Computed values

Q: What does DFT-r2SCAN give for the (110) face of Cs<sub>2</sub>RbFeF<sub>6</sub> (cesium rubidium iron fluoride) in No. 225 (13.0 Å thick film)?
A: The total magnetic moment per atom is 0.5 μB/atom.

Task: estimate the SG4 result for the (010) face of intermetallic V<sub>4</sub>Pd in No. 69 (8.5 Å thick film).
Answer: E<sub>vac</sub> − E<sub>F</sub> 4.7 eV

Q: What does AM05+SOC give for a Ta<sub>Po</sub> center in PoSbBr in No. 156 (substituted fraction x = 1/9) (remark: doubtful: the moment doesn't fit the electron count, so bands are partly filled on this k-mesh)?
A: The total magnetic moment per cell is 0.669 Bohr magnetons, the maximum local spin moment is 0.301 Bohr magnetons and the largest orbital moment magnitude on any atom is 0.239 Bohr magnetons.

Task: estimate the BEEF-vdW result for intermetallic V<sub>3</sub>Pd<sub>6</sub>Cu<sub>2</sub>Ag in No. 65.
Answer: E<sub>form</sub> -0.1 eV atom⁻¹

Q: What does DFT-HSE06 give for a neutral V<sub>O</sub> center (next to 1 Ir) in K<sub>2</sub>IrO<sub>4</sub> (potassium iridium oxide) in No. 12 (periodic cell with 28 atoms) (remark: doubtful: differences from other cells or methods may come from unequal k-meshes, smearings or other settings)?
A: The maximum local spin moment is 0.802 Bohr magnetons.

Task: estimate the DFT-HSE06 result for a neutral V<sub>In</sub> center (next to 2 N) in In<sub>2</sub>Ga<sub>2</sub>N<sub>3</sub>As in No. 8 (periodic cell with 32 atoms).
Answer: near-Fermi-level density of states (DOS, window half-width ≈ 0.4 eV) 0.031 states/eV per atom

Q: What does HSE12 give for a sheet of Si<sub>2</sub>Te<sub>2</sub>I in No. 2 (1-layer)?
A: The IP is 5.5 eV.

Task: estimate the DFT-HSE06 result for Rb<sub>2</sub>NaRhCl<sub>6</sub> (rubidium sodium rhodium chloride) in No. 164.
Answer: calculated bandgap energy 3.6 eV

Task: estimate the DFT-HSE06 result for the (010) surface of Ag2HgGeS3Se in Cm (11.9 Å film).
Answer: calculated bandgap energy 1.8 eV

Q: What does DFT-PBEsol give for Mg₂Pb₂TeSSe₂ in P-1?
A: The E<sub>form</sub> is -0.8 eV atom⁻¹.

Q: What does DFT-r2SCAN give for a neutral V<sub>Al</sub> center in intermetallic PtNi<sub>3</sub>Al<sub>4</sub> in No. 139 (supercell size: 32 atoms, reference: pure elements)?
A: The energy of formation is 2.4 eV.

Q: What does DFT-r2SCAN give for the (10-10) face of Sc<sub>3</sub>Zn<sub>4</sub>Si<sub>2</sub> (scandium zinc silicide) in No. 189 (11.1 Å thick film)?
A: The mean nearest-neighbour distance is 2.597 Å, the slab thickness between the outermost nuclei is 10.18 Å and the minimum nearest-neighbour distance is 2.490 Å.